First-principles data

compound; symmetry; theory; theoretical band gap [eV]; experiment
Zn₄SSe₃; Cm; GW (G0W0@HSE06); 3.08; -
zinc-blende ZnS; -; GW (G0W0@r²SCAN); 3.60; band gap 3.7 eV (zincblende, 300 K)